Computed values

According to scalar-relativistic MP2, an isolated pair of neutral B and P atoms (lowest electronic state found, head-on collision, by centre-of-mass energy) (remark: not checked against measurements; less sure, as one determinant describes the pair poorly) has a minimum interatomic separation R_min in a collision at 3000 eV of 0.1505 angstrom. At the rev-vdW-DF2//r²SCAN+rVV10 level, the reaction SiH4(g) + H* → SiH3* + H2(g) (exchange with a surface group; the molecule's Si atom gives one of its own H atoms to the leaving group, and takes the surface's) at a surface Si atom on H-covered Si(001)-2×1, with one C atom just under the site (2.36 nm² cell) (remark: not checked against measurements) shows an E_a (relative to the adsorbed state) of 2.26 eV, a transition-state energy relative to the separated reactants of 2.05 eV, an energy barrier of the reverse surface reaction, from adsorbed products of 2.25 eV and an E_a,overall incl. desorption (largest energy increase from any state to a later one) of 2.26 eV. At the r²SCAN+rVV10 level, the etch step *CoI + *I → CoI2(g) (the Co is an adatom, and takes I from the terrace) on Co(0001) bearing 4.8 terrace I per nm² (0.84 nm² surface cell) (remark: not checked against measurements; another form of the site takes a further ligand with no barrier; other bonds change too) shows a reaction barrier with respect to the path's starting point of 0.16 eV and a transition-state energy relative to the adsorbed products of 0.04 eV. According to B2GP-PLYP-D3(BJ)//ωB97X-D3(BJ), dissociative electron attachment to gas-phase BBr₃ yielding Br⁻ and BBr₂ (remark: not checked against measurements) has a thermodynamic energy threshold E_thr at 0 K of 0.96 eV. According to r²SCAN+rVV10, a free-standing (011) slab of monoclinic (P21/c) Hf₀.₅Zr₀.₅O₂ with 8 cation layers (Hf and Zr ordered on alternate planes, bare slab biaxially strained by +3%) (remark: not checked against measurements; the k-mesh can miss a band edge) has an ionization energy of the surface with the higher vacuum level of 6.35 eV, an IE (lower-E_vac face) of 6.27 eV, an electron affinity χ on the side with the higher vacuum level of 2.24 eV, an electron affinity χ at the face with the lower vacuum level of 2.17 eV and a calculated energy band gap (counting any surface states) of 4.11 eV. According to B3LYP-D4/C-PCM with 12 explicit outer waters, [TeCl₆]²⁻ dissolved in water (geometry: octahedral, multiplicity: 1) has a ⟨d(Te–Cl)⟩ of 2.603 angstrom, a total number of HBs donated to the outer solvating waters of 0.00 and a number of H-bonds accepted by the solute from the outer waters of 7. According to CCSD(T)//ωB97X-D3(BJ), dissociative electron attachment to gas-phase In(SiH₃)₂ producing In(SiH₃)⁻ and SiH₃ (remark: not checked against measurements) has a thermodynamic energy threshold E_thr at 0 K of 0.45 eV. At the r²SCAN+rVV10 level, Ir(111)-supported Al6 cluster (lowest-energy 3D or upright configuration) shows a shortest intracluster Al–Al distance of 2.55 angstrom, a shortest bond length to surface Ir of 2.42 angstrom, a net Hirshfeld spin moment of the cluster of 0.0 μB and an energy to detach the cluster from the support with its shape held frozen (positive if bound) of 17.12 eV. According to HSE06 + Boltzmann transport with a constant mean free path, Ga₂Au₃Rb (Pnma) (structure optimized with r2SCAN, axes chosen so that a > c > b) (remark: the same calculation in r2SCAN missed its lab check; so anisotropic that a polycrystal's value can lie far from the mean) has a low-field ordinary Hall constant at 295 K for a field applied along the a direction (positive if hole-like) of -14.1 ×10⁻¹⁰ m³/C, a 295 K ordinary Hall coeff. (low field, B along b, − for electrons, + for holes) of 21.6 ×10⁻¹⁰ m³/C, an ordinary part of the weak-field Hall coefficient at 295 K for H//c (R_H < 0 if electron-like) of 6.13 ×10⁻¹⁰ m³/C and a directional mean of the ordinary Hall coefficient for ω_cτ ≪ 1 at 295 K (R_H < 0 for electrons) of 4.54 ×10⁻¹⁰ m³/C. According to ωB97M-V/SMD//B3LYP-D4, the H₂O + SiH(SiH₃)₂(OSiH₃) reaction yielding SiH(OH)(SiH₃)(OSiH₃) + SiH₄ in water (1 molar in pure water, molecules treated as undissociated, explicit solvent omitted) (remark: checked against only a few measurements) has a Gibbs free energy of reaction at 25 °C of -109.8 kJ mol⁻¹ and an electronic reaction energy of -95.8 kJ mol⁻¹. At the r²SCAN ΔSCF on r²SCAN+rVV10 geometries level, a C atom (bonded to 3 H and N; one of 10 alike) of gaseous pentakis(dimethylamido)tantalum (Ta(NMe2)5) (isolated molecule) (remark: its lab check passed, but lacked some of these elements) shows a C 1s BE (vs. E_vac, one-point calibration to experiment) of 290.64 eV, an E_B(C 1s) − E_B(C 1s of C bonded to 4 H in gas-phase CH₄) of -0.20 eV, an initial-state component of the C 1s binding energy shift with respect to C coordinated by 4 H atoms in gaseous CH₄ of 0.83 eV and a C 1s final-state shift (screening part only) vs. C bonded to 4 H in CH₄(g) of -1.03 eV. At the transition-state theory on HSE06-D3(BJ)//r²SCAN+rVV10 level, the etch step (*Si)Si(OH)3 + H2O(g) → *SiH + Si(OH)4(g) (H2O breaking the last Si-Si back bond; once the site has reacted with 2 H2O) on Si0.5Ge0.5(100)-(2×1), with one H on each dimer atom (at the Si that starts bonded to O at 1.63, O at 1.64, O at 1.65 and Si at 2.36 Å, whose 2.36 Å bond breaks, 1.22 nm² cell) (remark: r2SCAN+rVV10 missed its lab check on barriers; one random arrangement of the alloy) shows a log10(r/s⁻¹) for barrier crossing per vacant site from the gas at 1 Torr and 25 °C of -17.5, a log10(r/s⁻¹) for barrier crossing per vacant site from the gas at 1 Torr and 250 °C of -9.3, a log10(r/s⁻¹) for barrier crossing per vacant site from the gas at 1 Torr and 600 °C of -5.0, a log10 of the rate constant in s⁻¹ for reaction from the adsorbed state at 25 °C of -13.5, a log10 of the rate constant in s⁻¹ for reaction from the adsorbed state at 250 °C of -2.8 and a log10 of the rate constant in s⁻¹ for reaction from the adsorbed state at 600 °C of 2.8. At the transition-state theory on RPBE with r²SCAN+rVV10's prefactor level, one W ad-atom on W(110) covered by 1.0 ML of pseudomorphic Au (remark: not checked against measurements; the adatom is metastable, as it's lower once it enters or rearranges the surface; functionals disagree on its spin; the added element's arrangement is assumed; the prefactor is assumed, and may be tenfold off) shows a rate per path of the adatom exchange mechanism with a surface-layer atom at 25 °C of 1.2e+10 s⁻¹ and a rate per path of the adatom exchange mechanism with a surface-layer atom at 100 °C of 3.4e+10 s⁻¹. According to r²SCAN on r²SCAN+rVV10 geometries, a surface Ru atom (bonded to 9 Ru, and to O and C of the adsorbate; level with the adsorbate-free surface's top heavy atom; one of 3 alike) beside intact adsorbed tricarbonyl(2,3-dimethylbutadiene)ruthenium on bare (0001)-oriented ruthenium surface (coverage 0.99 × 10¹⁴ cm⁻²) (remark: at best metastable, as a reacted form is lower) has a Q_Bader of Ru (ground state) of 0.19 e and a QTAIM charge of Ru in the presence of the core hole, including the hole's charge of -0.12 e. At the hybrid DFT (HSE06) level, an O vacancy near the interface between amorphous Al₂O₃ and bixbyite In₂O₃(001), Al₂O₃ on top (2.5 Å into the bixbyite In2O3 from interface 2, total charge 0, reaction: the O vacancy + H2 → 2 H on its cations) (remark: one path at one site in one model; not checked against measurements) shows an energy of the reaction-path starting point relative to the neutral site and H₂ at infinite separation of 1.20 eV, an E_TS relative to neutral site + H₂(g) of 1.54 eV and an E_FS − E(site⁰) − E(H₂, gas) of 0.17 eV. According to rev-vdW-DF2, dissociation of adsorbed AlClF₂ into adsorbed AlF₂ and an adsorbed Cl atom on Al-terminated γ-TiAl(110) (remark: this method missed its lab check) has an activation barrier relative to the adsorbed reactant of 0.47 eV and an apparent activation energy relative to the gas-phase reactant of -1.73 eV. According to G₀W₀@r²SCAN + r²SCAN relaxation energies, Br on the N site (Br_N) in α-Si₃N₄ (at the 6c position, 3 × Si at ⟨d⟩ = 1.73 Å) (remark: the host's gap may be too narrow; not converged with the cell's size; not checked against measurements) has a (+2/0) thermodynamic transition level above the valence band edge of 3.26 eV, a (0/-1) thermodynamic transition level above the valence band edge of 4.01 eV and a (-1/-2) thermodynamic transition level above the valence band edge of 4.14 eV. According to r²SCAN+rVV10, rutile TiO2 with 1 Zn for Ti and 2 F for O in 8 formula units (lowest arrangement found, stress-free, space group C2/m) (remark: not checked against measurements) has an effective co-ordination number of zinc of 5.8, a max. Zn displacement from ideal site of 0.00 angstrom, a max. O displacement from ideal site of 0.08 angstrom and a max. F displacement from ideal site of 0.15 angstrom. At the rev-vdW-DF2//r²SCAN+rVV10 level, Mo(CO)6 adsorbed on a full inhibitor layer of butanoic acid (bound by nPrCOOH + OH* → C4H7O2* + H2O; 3.4 per nm²), less one molecule per cell, on amorphous SiO2 with 4.1 OH per nm² (1.45 nm² cell) (remark: not checked against measurements; one patch of a glass that a learned potential made; the slab has a lower form) shows a molecular adsorption energy, E(surface + molecule) − E(surface) − E(molecule) of -0.62 eV. At the DFT (r2SCAN) level, an O atom (bonded to 1 Ga and 2 Zn; 3.40 Å from the defect) at interstitial H (charge -1; as H on metal; nearest metals Zn at 1.7 Å, Zn at 1.8 Å, Ga at 3.3 Å, In at 3.5 Å and In at 3.6 Å) in InGaZnO₄ in a low-density amorphous state at 5.24 g/cm³ (remark: not checked against measurements; a learned potential made the glass; usually not the lowest form at this charge; includes a lasting rearrangement of the glass; without the cell's charged background, about 0.2 eV higher per unit of positive charge; with the core hole its sign may differ) shows an initial-state chemical shift of the O 1s binding energy from its mean in the defect-free film of -0.20 eV and an O 1s binding energy shift without final-state effects, relative to the same atom in the absence of the defect of -0.31 eV. According to optB86b-vdW, a bilayer of α-In2Se3 (fourfold side down) on α-In2Se3 (fourfold side up) midway between AcBbA BcCaB and AcBbA CaAbC stacking (2 GPa pressure applied perpendicular to the layers, first letter is the lowest site, anion sites in capitals) (remark: not checked against measurements; a layer's own planes slip at some shifts, so it may keep its form only by symmetry; sensitive to the choice of valence shells) has an energy (enthalpy) relative to AcBbA BcCaB stacking of 44.46 meV per unit cell and a vertical separation between the closest atomic planes of neighboring layers of 2.861 angstrom. According to rev-vdW-DF2 on r²SCAN+rVV10 geometries, Sb adatom on free-standing graphene with a 21.8° tilt grain boundary of pentagon-heptagon pairs (remark: not checked against measurements; assumes that the spin changes freely) has a through-sheet diffusion barrier from where the atom lands of 7.52 eV. According to optB88-vdW//rev-vdW-DF2, SiH2 adsorbed on Si-terminated CoSi2(111) (remark: the same calculation in rev-vdW-DF2 missed its lab check) has an E_f (vs. SiH₄(g), H₂(g)) of -0.68 eV. At the a collision-limit estimate on PBE0-D3(BJ) level, the gas-phase reaction Ti(NMe2)(OH)3 → Ti(NMe2)(OH)2 + OH (remark: not checked against measurements) shows a common logarithm of an upper bound on the high-pressure-limit rate constant in s⁻¹ at 200 °C of -30.1, a common logarithm of an upper bound on the high-pressure-limit rate constant in s⁻¹ at 300 °C of -21.8 and a common logarithm of an upper bound on the high-pressure-limit rate constant in s⁻¹ at 400 °C of -16.0. According to harmonic transition-state theory on rev-vdW-DF2, the reaction CCCC* → CCC* + C* on Co/Si-terminated CoSi(100) (remark: this method missed its lab check on barriers; the surface itself rearranges) has a 200 °C forward rate constant, log10(k/s⁻¹) of 3.4, a 300 °C forward rate constant, log10(k/s⁻¹) of 4.9, a 400 °C forward rate constant, log10(k/s⁻¹) of 6.0 and a 300 °C reverse rate constant per site at unit coverages, log10(k/s⁻¹) of 8.4. At the r²SCAN+rVV10 level, Li single atom + 2 V_S2 (adjacent columns) in free-standing 1H-WS₂ monolayer (remark: this method missed its lab check; the top is a crossing of two electronic states) shows an E_TS − E_free atom for penetration through the sheet of 0.34 eV, a transition-state energy for passing through the sheet, relative to bulk Li of 1.96 eV and a transition-state energy for passing through the sheet, relative to an adatom on the pristine sheet of 1.79 eV. According to B2GP-PLYP-D3(BJ)//ωB97X-D3(BJ), the gas-phase dissociation SnCl4(SMe2) → SnCl3(SMe2) + Cl (remark: not checked against measurements) has a bond dissociation energy at 0 K of 3.34 eV. At the RPBE on r²SCAN+rVV10 geometries level, isolated silver atom on a free-standing hexagonal BN monolayer with a single nitrogen vacancy (remark: the same calculation in r2SCAN+rVV10 missed its lab check) shows a −ΔE_ads at the most stable site, relative to the free atom of 1.56 eV, an E_TS − E_free atom for penetration through the sheet of 2.07 eV, a most favorable site energy, adatom on the perfect sheet as reference of -1.78 eV and a transition-state energy for passing through the sheet, relative to an adatom on the pristine sheet of 1.84 eV. At the DFT (r2SCAN) level, K on the Al site (K_Al) in AlN (lowest-energy configuration for each charge state) (remark: not checked against measurements) shows a relaxation volume for q = -2, E_F at the VBM of 17.2 Å^3, an Ω_rel for q = -2 with E_F at the conduction-band minimum of 3.7 Å^3, a sensitivity of the defect formation energy to biaxial tensile strain in the (001) plane, charge state -2, electron chemical potential at the VBM of -577 meV/% and a ∂E_form/∂ε for [100] uniaxial loading with free lateral relaxation, tensile strain positive, charge -2, Fermi energy at the VBM of -206 meV/%. According to ωB97M-V//ωB97X-D3(BJ), the gas-phase dissociation InBr3(NCMe)⁺ → InBr2(NCMe)⁺ + Br (NCMe: acetonitrile) (remark: not checked against measurements) has a ΔE of dissociation at 0 K of 0.72 eV. At the r²SCAN with spin–orbit coupling + Boltzmann transport with a constant relaxation time level, Al₃Pd₂Ca (P6/mmm) (after r2SCAN structural relaxation) (remark: the same calculation in r2SCAN missed its lab check on Hall coefficients for a constant mean free path; a component's sign depends on the scattering that is assumed) shows a low-field ordinary Hall constant at 295 K for a field applied along the a direction (positive if hole-like) of -0.465 ×10⁻¹⁰ m³/C, an ordinary part of the weak-field Hall coefficient at 295 K for H//c (R_H < 0 if electron-like) of -4.69 ×10⁻¹⁰ m³/C and a directional mean of the ordinary Hall coefficient for ω_cτ ≪ 1 at 295 K (R_H < 0 for electrons) of -1.87 ×10⁻¹⁰ m³/C. According to HSE06 on r²SCAN geometries, a Zn atom (neighbours O at 1.84, 1.88 and 1.90 Å; nearest metal Zn at 2.79 Å; 2.88 Å from the defect) at interstitial H (charge +1; as a hydroxyl; nearest metals Zn at 2.3 Å, Ga at 2.5 Å, Zn at 2.5 Å, In at 2.6 Å and Zn at 2.9 Å) in amorphous oxide with a metal composition of In:Ga:Zn = 1:1:4 (remark: such values missed their lab check; a learned potential made the glass; includes a lasting rearrangement of the glass) has a ⁶⁷Zn quadrupolar coupling constant C_Q of 57.3 MHz and an asymmetry η_Q of the quadrupole coupling tensor of 0.33.